Calculated properties

Within r2SCAN+rVV10, the etch step CF4(g) → CF3 (on 1 Si) + F (on 1 Si), with the surface's Si-Si parted (CF4 breaking its C-F bond) on clean Si(111) (2×2) surface with adatoms and rest atoms (1.54 nm² cell) is found to have an interatomic F-C distance in the activated complex (bond cleaved by the reaction) of 1.71 angstrom and a lower-bound estimate of the imaginary harmonic frequency at the transition state of 679 cm⁻¹.

Within r2SCAN+rVV10, the etch step CH2F2(g) → CH2F (on 1 O) + F (on 2 In) (CH2F2 breaking its C-F bond) on bare bixbyite In2O3(111) slab (1.78 nm² cell) is found to have a fluorine–carbon separation in the transition state for the bond that breaks of 2.11 angstrom and a TS imag. freq. (lower limit) of 425 cm⁻¹.